DFT results

SnO$_2$:I (P42/mnm, 1.04% of O sites, [I] = 5.7×10²⁰ cm⁻³), q = 0 dopants in a periodic supercell, undoped-host r2SCAN lattice parameters, site symmetry C$_s$, scalar-relativistic by TASK on r2SCAN geometries (remark: not checked against measurements; another form is close in energy, and other methods may prefer it) -> valence-band shift ΔE$_v$ relative to the undoped crystal, aligned at the host cores -0.065 eV, fraction of spectral weight preserved at the valence band edge 67 %, fraction of the valence band edge state on iodine 6.4 %, doping-induced conduction band edge shift (aligned at the host cores) -0.016 eV, remaining spectral weight at the bottom of the conduction band 98 %, fraction of the conduction band edge state on iodine 1.1 %
Cl-doped 2H-MoS$_2$ (P63/mmc) with 2.08% of S sites substituted (7.7×10²⁰ cm⁻³), bulk layered crystal, periodic neutral dopants, undoped r2SCAN+rVV10 lattice, site symmetry m, no SOC by r2SCAN on r2SCAN+rVV10 geometries (remark: not checked against measurements; another form is close in energy, and other methods may prefer it) -> valence-band shift ΔE$_v$ relative to the undoped crystal, aligned at the host cores -0.016 eV, fraction of spectral weight preserved at the valence band edge 98 %, fraction of the valence band edge state on chlorine 0.2 %, minority-spin VBM minus majority-spin VBM 0.020 eV, doping-induced conduction band edge shift (aligned at the host cores) -0.055 eV, remaining spectral weight at the bottom of the conduction band 87 %
AlAs (F-43m) with C on 3.12% of the Al sites (6.8×10²⁰ cm⁻³), periodic array of neutral dopants, at the undoped r2SCAN lattice, no spin-orbit coupling by TASK on r2SCAN geometries (remark: not checked against measurements) -> valence-band shift ΔE$_v$ relative to the undoped crystal, aligned at the host cores 0.034 eV, fraction of spectral weight preserved at the valence band edge 98 %, fraction of the valence band edge state on carbon 0.5 %, minority-spin VBM minus majority-spin VBM 0.018 eV, doping-induced conduction band edge shift (aligned at the host cores) -0.028 eV, remaining spectral weight at the bottom of the conduction band 91 %
ZnTe (F-43m) with In on 3.12% of the Zn sites (5.6×10²⁰ cm⁻³), periodic array of neutral dopants, at the undoped r2SCAN+rVV10 lattice, no spin-orbit coupling by r²SCAN (remark: not checked against measurements; its carriers are neither clearly free nor bound) -> valence-band shift ΔE$_v$ relative to the undoped crystal, aligned at the host cores 0.001 eV, fraction of spectral weight preserved at the valence band edge 99 %, fraction of the valence band edge state on indium 0.4 %, minority-spin VBM minus majority-spin VBM 0.011 eV
SiGe (F-43m) with S replacing 3.12% of the Si atoms (7.3×10²⁰ cm⁻³), long-range-ordered alloy, periodic impurities in the neutral charge state, lattice vectors from r2SCAN before doping, defect point group -43m, SOC off by r²SCAN (remark: not checked against measurements; another form is close in energy, and other methods may prefer it; its carriers are neither clearly free nor bound) -> valence-band shift ΔE$_v$ relative to the undoped crystal, aligned at the host cores -0.103 eV, fraction of spectral weight preserved at the valence band edge 95 %, fraction of the valence band edge state on sulfur 1.9 %
GaSb (F-43m) with Pb replacing 3.12% of the Ga atoms (5.5×10²⁰ cm⁻³), without spin-orbit coupling, r2SCAN+rVV10 cell size and shape kept as before doping, periodically spaced neutral dopants by r²SCAN (remark: not checked against measurements; its carriers are neither clearly free nor bound) -> valence-band shift ΔE$_v$ relative to the undoped crystal, aligned at the host cores -0.012 eV, fraction of spectral weight preserved at the valence band edge 99 %, fraction of the valence band edge state on lead 0.9 %, doping-induced conduction band edge shift (aligned at the host cores) -0.061 eV, remaining spectral weight at the bottom of the conduction band 98 %, fraction of the conduction band edge state on lead 3.1 %
Pmc21 MgZnO$_2$ doped with 2.6×10^21 cm^-3 Ga on Zn sites (12.5% substitution), long-range-ordered alloy, regularly spaced neutral dopants, constrained to the pristine r2SCAN cell, no SO coupling by TASK on r2SCAN geometries (remark: not checked against measurements) -> valence-band shift ΔE$_v$ relative to the undoped crystal, aligned at the host cores -0.109 eV, fraction of spectral weight preserved at the valence band edge 87 %, fraction of the valence band edge state on gallium 0.1 %, doping-induced conduction band edge shift (aligned at the host cores) -0.329 eV, remaining spectral weight at the bottom of the conduction band 98 %, fraction of the conduction band edge state on gallium 7.9 %
CdTe (F-43m) with Cu replacing 6.25% of the Cd atoms (9.0×10²⁰ cm⁻³), without spin-orbit coupling, r2SCAN+rVV10 cell size and shape kept as before doping, periodically spaced neutral dopants by TASK on r2SCAN geometries (remark: not checked against measurements) -> valence-band shift ΔE$_v$ relative to the undoped crystal, aligned at the host cores 0.214 eV, fraction of spectral weight preserved at the valence band edge 81 %, fraction of the valence band edge state on copper 19 %, minority-spin VBM minus majority-spin VBM 0.068 eV, doping-induced conduction band edge shift (aligned at the host cores) 0.038 eV, remaining spectral weight at the bottom of the conduction band 100 %
bulk GaP (F-43m) in which Si substitutes for 6.25% of the P (N_Si = 1.5×10²¹ cm⁻³), without spin-orbit coupling, periodic arrangement of neutral dopant atoms, undoped bulk r2SCAN cell dimensions by LAK on r2SCAN geometries (remark: not checked against measurements) -> valence-band shift ΔE$_v$ relative to the undoped crystal, aligned at the host cores 0.287 eV, fraction of spectral weight preserved at the valence band edge 87 %, fraction of the valence band edge state on silicon 8.8 %, doping-induced conduction band edge shift (aligned at the host cores) 0.082 eV, remaining spectral weight at the bottom of the conduction band 99 %, fraction of the conduction band edge state on silicon 1.3 %
InGaZnO4 (R3m) with Y on 11.1% of the Zn sites (1.4×10²¹ cm⁻³), crystal with Ga and Zn in separate layers, periodic array of neutral dopants, at the undoped r2SCAN lattice, no spin-orbit coupling by LAK on r2SCAN geometries (remark: not checked against measurements) -> valence-band shift ΔE$_v$ relative to the undoped crystal, aligned at the host cores -0.181 eV, fraction of spectral weight preserved at the valence band edge 80 %, fraction of the valence band edge state on yttrium 0.6 %, doping-induced conduction band edge shift (aligned at the host cores) 0.022 eV, remaining spectral weight at the bottom of the conduction band 97 %, fraction of the conduction band edge state on yttrium 1.3 %
SiGe (F-43m) with Se replacing 3.12% of the Si atoms (7.3×10²⁰ cm⁻³), long-range-ordered alloy, periodic impurities in the neutral charge state, lattice vectors from r2SCAN before doping, defect point group -43m, SOC off by LAK on r2SCAN geometries (remark: not checked against measurements; its carriers are neither clearly free nor bound) -> valence-band shift ΔE$_v$ relative to the undoped crystal, aligned at the host cores -0.093 eV, fraction of spectral weight preserved at the valence band edge 97 %, fraction of the valence band edge state on selenium 2.0 %
GaSb (F-43m) with O on 3.12% of the Sb sites (5.5×10²⁰ cm⁻³), periodic array of neutral dopants, at the undoped r2SCAN+rVV10 lattice, site symmetry 3m, no spin-orbit coupling by r²SCAN (remark: not checked against measurements; another form is close in energy, and other methods may prefer it; its carriers are neither clearly free nor bound) -> valence-band shift ΔE$_v$ relative to the undoped crystal, aligned at the host cores -0.112 eV, fraction of spectral weight preserved at the valence band edge 85 %, fraction of the valence band edge state on oxygen 1.0 %